DFT results

Within LAK on r²SCAN geometries, an O atom (bonded to 1 In, 1 Ga and 1 Zn; to 1 In, 1 Ga and 2 Zn without the defect; 2.80 Å from the defect) at an O vacancy holding two H (charge 0; as two H on metals; the missing O was bonded to 2 Ga and 2 Zn; nearest metals Ga at 1.8 Å, Zn at 2.1 Å, Ga at 2.7 Å, Zn at 2.7 Å and Zn at 3.6 Å) in underdense amorphous InGaZnO4 of density 5.24 g/cm³ (remark: such values missed their lab check; a learned potential made the glass; includes a lasting rearrangement of the glass) is found to have a C_Q (e²qQ/h) of ¹⁷O of 4.53 MHz.
A C atom (in C9H16HfN2; bonded to H, 2 C and Hf; one of 5 alike) of the adsorbed product of the step O-Hf(C5H5)(NMe2)2* + H → O-Hf(C5H5)(NMe2)(NMeCH2)* + H2 (earlier: HfCp(NMe2)3 binds at O-H and loses NMe2 as HNMe2) on α-cristobalite SiO2 (101) with silanol number α_OH = 4.9 nm⁻² (single silanols) (coverage 0.61 per nm²) was studied in PBEsol ΔSCF on r²SCAN+rVV10 geometries (remark: its lab check passed, but had no case like this; the product may have lower forms), where its carbon 1s ionisation energy referred to the adsorbate-free surface's vacuum level after calibration against a single measured line equals 290.14 eV.